Calculated properties

underdense amorphous InGaZnO4 of density 5.24 g/cm³, O atom (neighbours Ga at 1.84 Å (which has 4 O), Ga at 1.84 Å (4 O), In at 2.50 Å (5 O); 2.35 Å from the defect) at interstitial H (charge -1; as H on metal; nearest metals In at 1.8 Å, In at 1.9 Å, Zn at 2.6 Å, Ga at 2.8 Å and In at 3.4 Å)
functional: r2SCAN
remark: such values missed their lab check; a learned potential made the glass; usually not the lowest form at this charge; includes a lasting rearrangement of the glass
¹⁷O QCC (C_Q): 5.69 MHz
electric field gradient asymmetry parameter: 0.37